At the DFT-r2SCAN level, the 12 O atoms (those within 4 Å of the defect) at an O vacancy holding one H (charge +1; as H on metal; the missing O was bonded to 1 In and 3 Zn; nearest metals Zn at 1.7 Å, Zn at 1.9 Å, In at 2.2 Å, Zn at 2.5 Å and Ga at 3.6 Å) in amorphous phase of In-Ga-Zn-O with 1:1:4 cation stoichiometry (remark: not checked against measurements; a learned potential made the glass; without the cell's charged background, about 0.2 eV higher per unit of positive charge) shows an average initial-state O 1s core-level binding energy shift relative to the same atoms in the defect-free structure of 0.17 eV.
According to DFT-r2SCAN, the 12 non-hydroxyl O atoms (those within 4 Å of the defect) at interstitial H (charge -1; as a hydroxyl; nearest metals Zn at 2.6 Å, Ga at 2.6 Å, In at 2.8 Å, Ga at 2.9 Å and Zn at 3.3 Å) in amorphous phase of In-Ga-Zn-O with 3:2:1 cation stoichiometry (remark: not checked against measurements; a learned potential made the glass; metals trap two of the electrons, and in HSE06 such forms are almost never as stable as charge +1; includes a lasting rearrangement of the glass; without the cell's charged background, about 0.2 eV higher per unit of positive charge) has an average initial-state O 1s core-level binding energy shift relative to the same atoms in the defect-free structure of -0.07 eV.
According to DFT-r2SCAN, the 12 O atoms (those within 4 Å of the defect) at an O vacancy (charge +2; the missing O was bonded to 3 In and 1 Ga; nearest metals In at 2.1 Å, Ga at 2.3 Å, In at 2.5 Å, In at 3.0 Å and Ga at 3.3 Å) in amorphous InGaZnO₄ (remark: not checked against measurements; a learned potential made the glass; includes a lasting rearrangement of the glass; without the cell's charged background, about 0.2 eV higher per unit of positive charge) has an average initial-state O 1s core-level binding energy shift relative to the same atoms in the defect-free structure of 0.31 eV.
At the PBEsol on HSE06 geometries level, the model's 59 O atoms bonded to two Si in the amorphous SiO2 in a stack of model 4 of a 4H-SiC slab with SiO₂-covered polar surfaces (remark: atoms' shifts narrowly missed their lab check; one small model of the interface) shows a site-averaged O 1s XPS binding energy shift from the mean peak position inside the amorphous SiO₂ (initial-state approximation) of 0.02 eV, a lowest initial-state contribution to the oxygen 1s chemical shift from the mean peak position inside the amorphous SiO₂ of -0.49 eV and a highest initial-state O 1s binding energy shift with respect to the average inside the a-SiO₂ of 0.48 eV.
According to DFT-r2SCAN, the 13 O atoms (those within 4 Å of the defect) at an O vacancy holding one H (charge -1; as H on metal; the missing O was bonded to 1 In, 1 Ga and 1 Zn; nearest metals Ga at 2.1 Å, Zn at 2.3 Å, Zn at 3.1 Å, In at 3.4 Å and Zn at 3.5 Å) in amorphous phase of In-Ga-Zn-O with 1:3:6 cation stoichiometry (remark: not checked against measurements; a learned potential made the glass; it may ionize in a larger cell; metals trap two of the electrons, and in HSE06 such forms are almost never as stable as charge +1; without the cell's charged background, about 0.2 eV higher per unit of positive charge) has an average initial-state O 1s core-level binding energy shift relative to the same atoms in the defect-free structure of -0.03 eV.
At the PBEsol on r2SCAN geometries level, the model's 20 O atoms bonded to one Si and one Ta in the amorphous SiO2 in a stack of TaN(001)/a-SiO₂/TaN(001) stack with 4.0 extra O atoms per nm² (remark: atoms' shifts narrowly missed their lab check; one small model of the interface; the shift's zero is unsure by a few tenths of an eV) shows a site-averaged initial-state O 1s XPS shift relative to the mean line 3 to 5.5 Å away from the metal in amorphous SiO₂ of -0.04 eV, a lowest O 1s binding energy shift without final-state screening, with zero at the mean line in amorphous SiO₂ at a distance of 3 to 5.5 Å from the metal of -0.35 eV and a maximum initial-state ΔEB(O 1s) relative to the mean EB at 3–5.5 Å from the metal in amorphous SiO₂ of 0.42 eV.
According to PBEsol on HSE06 geometries, the model's 7 O atoms bonded to three Y in the amorphous Y2O3 in a stack of amorphous Y₂O₃ on an amorphous SiO₂ substrate (remark: atoms' shifts narrowly missed their lab check; one small model of the interface) has a site-averaged O 1s XPS binding energy shift from the mean peak position inside the amorphous Y₂O₃ (initial-state approximation) of -0.18 eV, a lowest initial-state contribution to the oxygen 1s chemical shift from the mean peak position inside the amorphous Y₂O₃ of -0.50 eV and a highest initial-state O 1s binding energy shift with respect to the average inside the a-Y₂O₃ of 0.02 eV.
At the DFT-r2SCAN level, the 12 O atoms (those within 4 Å of the defect) at an O vacancy (charge 0; the missing O was bonded to 1 In and 3 Zn; nearest metals Zn at 1.6 Å, Zn at 1.8 Å, In at 1.9 Å, Zn at 3.1 Å and Zn at 3.2 Å) in amorphous In-Zn-O with In:Zn = 1:3 (remark: not checked against measurements; a learned potential made the glass; it may ionize in a larger cell) shows an average initial-state O 1s core-level binding energy shift relative to the same atoms in the defect-free structure of -0.02 eV.
At the DFT-r2SCAN level, the 11 O atoms (those within 4 Å of the defect) at an O vacancy (charge +2; the missing O was bonded to 4 In; nearest metals In at 2.1 Å, In at 2.5 Å, In at 2.6 Å, In at 2.7 Å and Zn at 3.6 Å) in amorphous phase of In-Ga-Zn-O with 2:1:1 cation stoichiometry (remark: not checked against measurements; a learned potential made the glass; without the cell's charged background, about 0.2 eV higher per unit of positive charge) shows an average initial-state O 1s core-level binding energy shift relative to the same atoms in the defect-free structure of 0.30 eV.
At the DFT-r2SCAN level, the 10 O atoms (those within 4 Å of the defect) at interstitial H (charge -1; as H on metal; nearest metals Zn at 1.7 Å, Zn at 1.7 Å, Zn at 2.6 Å, Ga at 2.6 Å and Zn at 3.4 Å) in amorphous Ga-Zn-O with Ga:Zn = 1:2 (remark: not checked against measurements; a learned potential made the glass; usually not the lowest form at this charge; without the cell's charged background, about 0.2 eV higher per unit of positive charge) shows an average initial-state O 1s core-level binding energy shift relative to the same atoms in the defect-free structure of -0.17 eV.
According to PBEsol on r2SCAN geometries, the model's 5 O atoms bonded to two W and two Zr in the orthorhombic Hf0.5Zr0.5O2 in a stack of orthorhombic Hf0.5Zr0.5O2 between W(001) electrodes with 6.0 more O per nm² (remark: atoms' shifts narrowly missed their lab check; one small model of the interface; the stack has a lower, rebuilt form; the shift's zero is unsure by a few tenths of an eV) has a mean initial-state O 1s binding-energy shift (relative to the mean line 3 to 5.5 Å from the metal in the orthorhombic Hf0.5Zr0.5O2) of 0.55 eV, a lowest initial-state O 1s binding-energy shift (relative to the mean line 3 to 5.5 Å from the metal in the orthorhombic Hf0.5Zr0.5O2) of -0.04 eV and a highest initial-state O 1s binding-energy shift (relative to the mean line 3 to 5.5 Å from the metal in the orthorhombic Hf0.5Zr0.5O2) of 0.92 eV.
According to DFT-r2SCAN, the 13 O atoms (those within 4 Å of the defect) at an O vacancy (charge 0; the missing O was bonded to 3 In and 1 Ga; nearest metals Ga at 1.5 Å, In at 1.8 Å, In at 2.4 Å, In at 3.3 Å and Ga at 3.3 Å) in amorphous In-Ga oxide (In:Ga = 3:1) (remark: not checked against measurements; a learned potential made the glass) has an average initial-state O 1s core-level binding energy shift relative to the same atoms in the defect-free structure of -0.09 eV.
At the DFT-r2SCAN level, the 18 O atoms (those within 4 Å of the defect) at an O vacancy holding two H (charge 0; as two H on metals; the missing O was bonded to 3 In and 1 Zn; nearest metals In at 2.1 Å, Zn at 2.3 Å, In at 2.5 Å, In at 2.6 Å and Zn at 3.4 Å) in amorphous In-Ga-Zn oxide (In:Ga:Zn = 1:1:2) (remark: not checked against measurements; a learned potential made the glass; includes a lasting rearrangement of the glass) shows an average initial-state O 1s core-level binding energy shift relative to the same atoms in the defect-free structure of -0.06 eV.
According to DFT-r2SCAN, the 18 non-hydroxyl O atoms (those within 4 Å of the defect) at an O vacancy holding two H (charge +2; as one H on metal and a hydroxyl; the missing O was bonded to 3 In and 1 Ga; nearest metals Ga at 1.8 Å, In at 2.3 Å, In at 2.5 Å, In at 2.5 Å and Ga at 3.6 Å) in amorphous phase of In-Ga-Zn-O with 2:1:2 cation stoichiometry (remark: not checked against measurements; a learned potential made the glass; without the cell's charged background, about 0.2 eV higher per unit of positive charge) has an average initial-state O 1s core-level binding energy shift relative to the same atoms in the defect-free structure of 0.21 eV.
According to DFT-r2SCAN, the 12 O atoms (those within 4 Å of the defect) at an O vacancy (charge +2; the missing O was bonded to 2 In and 1 Ga; nearest metals Ga at 2.4 Å, In at 2.6 Å, Ga at 3.2 Å, In at 3.3 Å and Zn at 3.4 Å) in amorphous phase of In-Ga-Zn-O with 3:1:2 cation stoichiometry (remark: not checked against measurements; a learned potential made the glass; without the cell's charged background, about 0.2 eV higher per unit of positive charge) has an average initial-state O 1s core-level binding energy shift relative to the same atoms in the defect-free structure of 0.21 eV.
At the DFT-r2SCAN level, the 10 non-hydroxyl O atoms (those within 4 Å of the defect) at interstitial H (charge +1; as a hydroxyl; nearest metals Zn at 2.5 Å, Zn at 2.6 Å, In at 2.6 Å, In at 2.6 Å and In at 2.8 Å) in amorphous phase of In-Ga-Zn-O with 5:1:6 cation stoichiometry (remark: not checked against measurements; a learned potential made the glass; without the cell's charged background, about 0.2 eV higher per unit of positive charge) shows an average initial-state O 1s core-level binding energy shift relative to the same atoms in the defect-free structure of 0.04 eV.
At the DFT-r2SCAN level, the 20 non-hydroxyl O atoms (those within 4 Å of the defect) at an O vacancy holding two H (charge +2; as one H on metal and a hydroxyl; the missing O was bonded to 4 In; nearest metals In at 2.1 Å, In at 2.2 Å, In at 2.3 Å, In at 2.3 Å and In at 3.4 Å) in amorphous phase of In-Ga-Zn-O with 10:1:1 cation stoichiometry (remark: not checked against measurements; a learned potential made the glass; without the cell's charged background, about 0.2 eV higher per unit of positive charge) shows an average initial-state O 1s core-level binding energy shift relative to the same atoms in the defect-free structure of 0.18 eV.
According to PBEsol on HSE06 geometries, the model's 53 O atoms bonded to two Si in the amorphous SiO2 in a stack of amorphous SiO2 on amorphous InGaZnO4 (remark: atoms' shifts narrowly missed their lab check; one small model of the interface; includes this model's interface dipole) has a site-averaged O 1s XPS binding energy shift from the mean peak position inside the amorphous InGaZnO₄ (initial-state approximation) of -0.33 eV, a lowest initial-state contribution to the oxygen 1s chemical shift from the mean peak position inside the amorphous InGaZnO₄ of -0.84 eV and a highest initial-state O 1s binding energy shift with respect to the average inside the a-InGaZnO₄ of 0.41 eV.
At the DFT-r2SCAN level, the 14 O atoms (those within 4 Å of the defect) at an O vacancy holding one H (charge +1; as H on metal; the missing O was bonded to 1 In and 3 Zn; nearest metals Zn at 1.9 Å, Zn at 2.0 Å, Zn at 2.2 Å, In at 2.4 Å and Zn at 3.0 Å) in amorphous In-Zn-O with In:Zn = 1:1 (remark: not checked against measurements; a learned potential made the glass; without the cell's charged background, about 0.2 eV higher per unit of positive charge) shows an average initial-state O 1s core-level binding energy shift relative to the same atoms in the defect-free structure of 0.15 eV.
At the PBEsol on HSE06 geometries level, the model's 30 O atoms bonded to two Si in the amorphous SiO2 in a stack of SiO2 on diamond(111) (remark: atoms' shifts narrowly missed their lab check; one small model of the interface) shows a site-averaged O 1s XPS binding energy shift from the mean peak position inside the amorphous SiO₂ (initial-state approximation) of 0.06 eV, a lowest initial-state contribution to the oxygen 1s chemical shift from the mean peak position inside the amorphous SiO₂ of -0.36 eV and a highest initial-state O 1s binding energy shift with respect to the average inside the a-SiO₂ of 0.32 eV.
According to DFT-r2SCAN, the 90 O atoms in amorphous phase of In-Ga-Zn-O with 2:1:3 cation stoichiometry (defect-free, melt-quenched sample 1) (remark: not checked against measurements; a learned potential made the glass) has a mean O 1s core-level binding-energy shift in the initial-state approximation for the 4 sites coordinated by 1 Ga and 3 Zn, referenced to the mean of all O sites of 0.06 eV, a mean O 1s core-level binding-energy shift in the initial-state approximation for the 3 sites coordinated by 2 In and 1 Ga, referenced to the mean of all O sites of -0.25 eV, an initial-state O 1s core-level shift (CLS) averaged over the 6 sites bonded to 2 In, 1 Ga and 1 Zn and referenced to the mean binding energy of all O sites of 0.17 eV, a mean O 1s core-level binding-energy shift in the initial-state approximation for the 4 sites coordinated by 2 In and 1 Zn, referenced to the mean of all O sites of -0.76 eV, a mean O 1s core-level binding-energy shift in the initial-state approximation for the 14 sites coordinated by 2 In and 2 Zn, referenced to the mean of all O sites of 0.02 eV and a mean O 1s core-level binding-energy shift in the initial-state approximation for the 10 sites coordinated by 3 In and 1 Zn, referenced to the mean of all O sites of -0.01 eV.
According to PBEsol on HSE06 geometries, the model's 2 O atoms bonded to two Ga and one In in the amorphous InGaZnO4 in a stack of amorphous Al₂O₃ on an amorphous InGaZnO₄ substrate (remark: atoms' shifts narrowly missed their lab check; one small model of the interface) has a site-averaged O 1s XPS binding energy shift from the mean peak position inside the amorphous InGaZnO₄ (initial-state approximation) of 0.51 eV, a lowest initial-state contribution to the oxygen 1s chemical shift from the mean peak position inside the amorphous InGaZnO₄ of 0.48 eV and a highest initial-state O 1s binding energy shift with respect to the average inside the a-InGaZnO₄ of 0.55 eV.
According to PBEsol on HSE06 geometries, the model's 51 O atoms bonded to three Al in the amorphous Al2O3 in a stack of amorphous HfO₂ on an amorphous Al₂O₃ substrate (remark: atoms' shifts narrowly missed their lab check; one small model of the interface; the band offset between the layers probably has the wrong sign) has a site-averaged O 1s XPS binding energy shift from the mean peak position inside the amorphous HfO₂ (initial-state approximation) of -0.14 eV, a lowest initial-state contribution to the oxygen 1s chemical shift from the mean peak position inside the amorphous HfO₂ of -1.02 eV and a highest initial-state O 1s binding energy shift with respect to the average inside the a-HfO₂ of 0.67 eV.
At the DFT-r2SCAN level, the 12 O atoms (those within 4 Å of the defect) at interstitial H (charge -1; as H on metal; nearest metals In at 1.8 Å, In at 2.2 Å, In at 2.5 Å, In at 3.0 Å and In at 3.2 Å) in amorphous In-Ga-O with In:Ga = 2:1 (remark: not checked against measurements; a learned potential made the glass; usually not the lowest form at this charge; includes a lasting rearrangement of the glass; without the cell's charged background, about 0.2 eV higher per unit of positive charge) shows an average initial-state O 1s core-level binding energy shift relative to the same atoms in the defect-free structure of 0.06 eV.
At the DFT-r2SCAN level, the 12 O atoms (those within 4 Å of the defect) at an O vacancy (charge +2; the missing O was bonded to 1 In, 1 Ga and 1 Zn; nearest metals Zn at 2.0 Å, Ga at 2.5 Å, In at 2.5 Å, Zn at 3.2 Å and Ga at 3.6 Å) in amorphous phase of In-Ga-Zn-O with 4:2:3 cation stoichiometry (remark: not checked against measurements; a learned potential made the glass; without the cell's charged background, about 0.2 eV higher per unit of positive charge) shows an average initial-state O 1s core-level binding energy shift relative to the same atoms in the defect-free structure of 0.32 eV.
According to DFT-r2SCAN, the 11 O atoms (those within 4 Å of the defect) at an O vacancy (charge 0; the missing O was bonded to 1 In and 2 Ga; nearest metals In at 1.5 Å, Ga at 1.8 Å, Ga at 2.5 Å, Ga at 3.4 Å and Ga at 3.7 Å) in amorphous In-Ga-O with In:Ga = 1:5 (remark: not checked against measurements; a learned potential made the glass) has an average initial-state O 1s core-level binding energy shift relative to the same atoms in the defect-free structure of -0.09 eV.
At the DFT-r2SCAN level, the 13 O atoms (those within 4 Å of the defect) at an O vacancy holding one H (charge +1; as H on metal; the missing O was bonded to 3 Ga; nearest metals Ga at 1.8 Å, Ga at 2.0 Å, Ga at 2.3 Å, Ga at 3.3 Å and Zn at 3.4 Å) in amorphous Ga-Zn-O with Ga:Zn = 2:1 (remark: not checked against measurements; a learned potential made the glass; without the cell's charged background, about 0.2 eV higher per unit of positive charge) shows an average initial-state O 1s core-level binding energy shift relative to the same atoms in the defect-free structure of 0.18 eV.
According to PBEsol on HSE06 geometries, the model's 29 O atoms bonded to one Hf and one Si in the amorphous HfSiO4 in a stack of HfSiO₄-on-silicon system with (001) substrate orientation (remark: atoms' shifts narrowly missed their lab check; one small model of the interface) has a site-averaged O 1s XPS binding energy shift from the mean peak position inside the amorphous HfSiO₄ (initial-state approximation) of -0.26 eV, a lowest initial-state contribution to the oxygen 1s chemical shift from the mean peak position inside the amorphous HfSiO₄ of -0.83 eV and a highest initial-state O 1s binding energy shift with respect to the average inside the a-HfSiO₄ of 0.35 eV.
At the DFT-r2SCAN level, the 99 O atoms in amorphous phase of In-Ga-Zn-O with 1:2:1 cation stoichiometry (defect-free, melt-quenched sample 2) (remark: not checked against measurements; a learned potential made the glass) shows a mean O 1s core-level binding-energy shift in the initial-state approximation for the 13 sites coordinated by 2 Ga and 1 Zn, referenced to the mean of all O sites of 0.05 eV, a mean O 1s core-level binding-energy shift in the initial-state approximation for the 4 sites coordinated by 2 Ga and 2 Zn, referenced to the mean of all O sites of 0.18 eV, a site-averaged O 1s binding energy shift ΔEB neglecting final-state effects for the 8 atoms with a first coordination shell of 3 Ga, relative to the overall O average of 0.21 eV, a mean O 1s core-level binding-energy shift in the initial-state approximation for the 12 sites coordinated by 2 In and 1 Ga, referenced to the mean of all O sites of -0.02 eV, a mean O 1s core-level binding-energy shift in the initial-state approximation for the 4 sites coordinated by 2 In and 2 Ga, referenced to the mean of all O sites of -0.02 eV and an initial-state O 1s core-level shift (CLS) averaged over the 8 sites bonded to 2 In, 1 Ga and 1 Zn and referenced to the mean binding energy of all O sites of 0.10 eV.
At the DFT-r2SCAN level, the 14 O atoms (those within 4 Å of the defect) at an O vacancy holding one H (charge +1; as H on metal; the missing O was bonded to 3 In and 1 Zn; nearest metals In at 2.0 Å, In at 2.4 Å, In at 2.5 Å, Zn at 2.9 Å and In at 3.4 Å) in amorphous phase of In-Ga-Zn-O with 5:1:3 cation stoichiometry (remark: not checked against measurements; a learned potential made the glass; the structure isn't a minimum in HSE06; without the cell's charged background, about 0.2 eV higher per unit of positive charge) shows an average initial-state O 1s core-level binding energy shift relative to the same atoms in the defect-free structure of 0.03 eV.